{"compound": "Er3Pd7P4", "space_group": "C2/m", "method": "DFT (r2SCAN)", "remark": "4f moments left out", "net spin moment [μ_B/atom]": 0.00}
{"compound": "potassium silver sulfide KAgS", "space_group": "Cmcm, No. 63", "method": "DFT (PBE)", "net spin moment [μ_B/atom]": 0.00}
{"compound": "scandium gallium telluride Sc4GaTe2", "space_group": "I4/mcm, No. 140", "method": "DFT (PBE)", "net spin moment [μ_B/atom]": 0.33}
{"compound": "Pb2OI2", "space_group": "C2/m, No. 12", "method": "r2SCAN+rVV10", "net spin moment [μ_B/atom]": 0.00}
{"compound": "potassium manganese bromide K2MnBr6", "space_group": "P4/mnc, No. 128", "method": "r2SCAN+rVV10", "net spin moment [μ_B/atom]": 0.00}
{"compound": "CuFeInO4", "space_group": "Cm", "method": "r2SCAN+U", "net spin moment [μ_B/atom]": 0.00}
{"compound": "barium lanthanum cobalt oxide Ba2La2Co4O11", "space_group": "Pmmm, No. 47", "method": "DFT (r2SCAN)", "net spin moment [μ_B/atom]": 0.00}
{"compound": "NiPdPt2O6", "space_group": "Immm", "method": "r2SCAN+U", "remark": "the magnetic order is undecided", "net spin moment [μ_B/atom]": 0.10}